| crystal | symmetry | theory | cell volume per atom [Å³/atom] |
|---|---|---|---|
| PtIn6Ge2 | P-62m, No. 189 | r²SCAN | 22.6 |
| AgSbOS | Pbcm | r²SCAN | 19.0 |
| CaAu12 | I4/mmm, No. 139 | r²SCAN | 19.2 |
| EuHgPb | P63mc | r²SCAN | 29.2 |